Calculated properties

Task: estimate the DFT-LDA result for trigonal NbLiO3 (remark: doubtful: it includes the strain energy of another functional's geometry).
Answer: E_form -2.90 eV/atom
When it is measured, the formation enthalpy is -1365.2 kJ/mol (hexagonal, 298 K).

Q: What does DFT (PBE) give for the Si_Co× defect in trigonal Ni2CoSi6 (space group No. 164) (36-atom cell, from the pure elements)?
A: The ΔEf is 3.77 eV.

Task: estimate the rev-vdW-DF2 result for the Se_Te× defect (site 2 of 3) in trigonal MoW3Se5Te3 (space group No. 156) (36-atom cell).
Answer: mean outward NN displacement Δr around the defect -0.054 Å and maximum host-atom displacement 0.054 Å

Q: What does MACE-MPA-0 (machine-learned potential) give for PbRuO4 (space group P-421m)?
A: The isotropic shear modulus μ (Hill approximation) is 30.31 GPa, the Young's modulus E in the Hill approximation is 83.79 GPa, the C11 is 156.3 GPa, the C12 is 99.93 GPa, the C13 is 85.32 GPa and the C33 is 219.5 GPa.

Task: estimate the MACE-MPA-0 (machine-learned potential) result for HfTiSn2S8 (space group C2/m).
Answer: average volume per atom 23.0 Å³ per atom

Task: estimate the HSEsol result for an alpha-InCuSe2(110) slab (6.1 Å film).
Answer: theoretical electronic band gap 1.56 eV
Experimentally, bulk InCuSe2 (chalcopyrite, I-42d) has a band gap of 1.02 eV (300 K).

Task: estimate the DFT (PBEsol) result for a 2D slab of 2H-MoTe2 (1 layer).
Answer: ionization potential (IP) 4.94 eV
Experiment gives MoTe2 (P63/mmc) an ionisation energy of 4.9 eV ((0001) face, photoemission).

Q: What does GFN1-xTB (tight binding) give for monoclinic In6As5P (space group No. 8)?
A: The compression modulus is 55 GPa.

Task: estimate the PBE+D3 result for the Cl_Br defect in wurtzite AgBr (1 in 24).
Answer: theoretical largest Eg near the Fermi energy 1.019 eV and theoretical E_LUMO − E_HOMO 1.019 eV
When undoped AgBr (Fm-3m) is measured, the band gap is 2.8 eV (probably from optical gap).

Q: What does r2SCAN meta-GGA give for a monoclinic PdP2(100) slab (space group No. 15) (11.8 Å film)?
A: The mean nearest-neighbour (NN) spacing is 2.241 Å, the film thickness t from the outermost nuclear positions is 8.956 Å and the shortest interatomic distance d_min is 2.202 Å.

Task: estimate the DFT (PBEsol) result for monoclinic CuNiSe2S2 (space group No. 10).
Answer: lattice parameter a 4.785 Å, lattice parameter b 3.637 Å, c lattice constant 5.743 Å, mass per unit volume 5.720 g cm⁻³, mean nearest-neighbour (NN) spacing 2.286 Å and lattice angle β of the conventional cell 90.64 deg

Task: estimate the PET-OMAD-S (machine-learned potential) result for a monoclinic NiCoSi2(100) slab (space group No. 4) (8.9 Å film).
Answer: surface energy γ 2.09 J m-2

Task: estimate the vdW-DF-cx result for an orthorhombic NiFeB(010) slab (space group No. 46) (5.0 Å film).
Answer: theoretical electronic band gap 0.00 eV

Task: estimate the RPBE result for rhombohedral Tl3AsS3 (space group No. 160).
Answer: hole effective mass (harmonic mean over directions) 0.398 m_e

Q: What does DFT (PBEsol) give for tetragonal Sn4Ag2HfCa (space group No. 123)?
A: The lattice parameter a is 4.525 Å and the c lattice constant is 8.557 Å.

Task: estimate the DFT (PBEsol) result for the (110) surface of WMo2 (space group I4/mmm) (11.1 Å film).
Answer: surface energy γ 3.29 J m-2

Q: What does r2SCAN meta-GGA give for rock-salt VC (space group Fm-3m)?
A: The DOS within ~0.4 eV of EF is 0.550 states/eV per atom.

Q: What does DFT (PBE) give for a tetragonal NiCoSi4(100) slab (space group No. 129) (7.5 Å film)?
A: The WF is 4.96 eV.

Q: What does HSE06 hybrid DFT give for the (010) surface of InAl2P3 (space group Imm2) (11.9 Å film)?
A: The theoretical electronic band gap is 1.76 eV.

Task: estimate the PET-OMat-S (machine-learned potential) result for Ni3Sn2Sb2 (space group C2/m) (remark: without LO-TO splitting).
Answer: highest optical phonon frequency at Γ 234 cm^-1

Task: estimate the DFT (PBEsol) result for rhombohedral GaIn3Sb3P (space group No. 160).
Answer: compression modulus 49 GPa

Task: estimate the DFT (PBEsol) result for an orthorhombic GaLiS2(010) slab (space group No. 33) (15.8 Å film).
Answer: ionization potential (IP) 6.39 eV

Q: What does DFT (PBE) give for cubic Na4Br3F (space group No. 221)?
A: The average electron effective mass is 0.37 m_e.

Q: What does HSE06 hybrid DFT give for the P_Si defect in trigonal Ge3Si (space group No. 164) (1 in 8) (remark: doubtful)?
A: The total spin moment ms of the cell is 0.001 μB and the highest spin moment of any atom is 0.000 μB.